{"compound": "the aqueous cleavage of the Ga-N bond of Ga(OH)F(H2O)-NHGa(OH)2(H2O) (a cluster model of GaN) by HF with H3O⁺", "system": "3 further explicit waters, etchant at 1 mol/L, its parts already together, a path on which the metal first binds the new group", "method": "LC-ωPBE-D3(BJ)/SMD//B3LYP-D4", "remark": "this method missed its lab check; in ωB97M-V/SMD it lies below a neighboring minimum, so is no barrier from that side; includes the metal's uptake of water; the metal may hold too few waters; forms with a further bridge, which can be much lower, were left out", "G(TS1) − G(separated reactants) for Ga–F formation at 25 °C [kJ/mol]": -29.2}
{"compound": "the aqueous cleavage of the Si-H bond of SiH(SiH3)F-H (a cluster model of silicon) by OH⁻", "system": "3 further explicit waters, etchant at 1 mol/L, associative path", "method": "LC-ωPBE-D3(BJ)/SMD//B3LYP-D4", "remark": "this method missed its lab check; no saddle was found, so a constrained structure stands in for it", "first transition-state free energy with respect to infinitely separated reactants (silicon–oxygen bond formation and hydrogen transfer, 25 °C) [kJ/mol]": 30.4, "Gibbs free energy of TS2 (Si–H bond cleavage) relative to the separated reactants at 25 °C [kJ/mol]": 25.3}
{"compound": "the aqueous oxidation of the Si-H bond of SiH(SiH3)(OH)-H (a cluster model of silicon) by peracetic acid", "system": "3 further explicit waters, etchant at 1 mol/L, multistep oxidation", "method": "LC-ωPBE-D3(BJ)/SMD//B3LYP-D4", "remark": "this method missed its lab check; in ωB97M-V/SMD it lies below a neighboring minimum, so is no barrier from that side", "ΔG_TS1 vs. isolated reactants (Si–O bond making plus 2 H transfers, T = 25 °C) [kJ/mol]": 66.4}
{"compound": "the aqueous cleavage of the Ti-N bond of Ti(OH)3-NH2 (a cluster model of the oxidised surface of a nitride of Ti) by HCl", "system": "3 further explicit waters, etchant at 1 mol/L, its parts already together, a path on which the metal first binds the new group", "method": "LC-ωPBE-D3(BJ)/SMD//B3LYP-D4", "remark": "this method missed its lab check; includes the metal's uptake of water; the metal may hold too few waters", "G(TS1) − G(separated reactants) for Ti–Cl formation at 25 °C [kJ/mol]": -26.1, "Gibbs free energy of the intermediate (bond intact, new non-water ligand on the metal) relative to the separated reactants at 25 °C [kJ/mol]": -44.3, "Gibbs free energy of TS2 (Ti–N bond cleavage) relative to the separated reactants at 25 °C [kJ/mol]": -6.0}
{"compound": "reaction of HF with ZrF3–OZr(OH)3 (model compound for ZrO2) that cleaves the Zr–O linkage in aqueous solution", "system": "3 extra explicit H2O, [etchant] = 1 M, incoming ligand coordinates to the metal first", "method": "PBE0-D3(BJ)/SMD//B3LYP-D4", "remark": "this method missed its lab check; includes the metal's uptake of water; the metal may hold too few waters; forms with a further bridge, which can be much lower, were left out", "first transition-state free energy with respect to infinitely separated reactants (zirconium–fluorine bond formation and hydrogen transfer, 25 °C) [kJ/mol]": -51.4, "ΔG(INT1) at 25 °C relative to separated reactants (scissile bond intact, incoming non-water ligand coordinated to the metal) [kJ/mol]": -110.5, "TS2 free energy vs. free reactants (2 H transfers, 25 °C) [kJ/mol]": -59.9, "Gibbs free energy of the second intermediate (bond intact, new non-water ligand on the metal) relative to the separated reactants at 25 °C [kJ/mol]": -115.7, "ΔG‡ for Zr-O bond cleavage via TS3 measured from the separated reactants at 25 °C [kJ/mol]": -65.7}
{"compound": "aqueous cleavage of the Ge-O bond of GeH(GeH3)2-OH (a cluster model of germanium) by water", "system": "associative reaction in pure water with 3 more waters included explicitly", "method": "LC-ωPBE-D3(BJ)/SMD//B3LYP-D4", "remark": "this method missed its lab check; in ωB97M-V/SMD it lies below a neighboring minimum, so is no barrier from that side", "ΔG_TS1 vs. isolated reactants (Ge–O bond making plus 2 H transfers, T = 25 °C) [kJ/mol]": 96.9, "free energy of the second transition state (Ge–O bond breaking and 2 hydrogen transfers) with respect to the isolated reactants at 25 °C [kJ/mol]": 96.5}
{"compound": "reaction of H3PO4 with TaO(OH)2–OTaO(OH)2 (model compound for Ta2O5) that cleaves the Ta–O linkage in aqueous solution", "system": "microsolvated with 1 extra explicit H₂O, c(etchant) = 1 mol L⁻¹, new group adds to the metal first", "method": "ωB97M-V/SMD//B3LYP-D4", "remark": "this method missed its lab check; in ωB97M-V/SMD it lies below a neighboring minimum, so is no barrier from that side; includes the metal's uptake of water; the metal may hold too few waters; forms with a further bridge, which can be much lower, were left out", "G(TS1) − G(separated reactants) for Ta–O formation at 25 °C [kJ/mol]": -41.0}
{"compound": "the aqueous cleavage of the Si-Br bond of Si(SiH3)3-Br (a cluster model of silicon after a halogen's etch) by HF2⁻", "system": "3 further explicit waters, etchant at 1 mol/L, associative path", "method": "LC-ωPBE-D3(BJ)/SMD//B3LYP-D4", "remark": "this method missed its lab check; no saddle was found, so a constrained structure stands in for it", "G(TS1) − G(separated reactants) for Si–F formation at 25 °C [kJ/mol]": 25.2, "Gibbs free energy of TS2 (Si–Br bond cleavage) relative to the separated reactants at 25 °C [kJ/mol]": -11.5}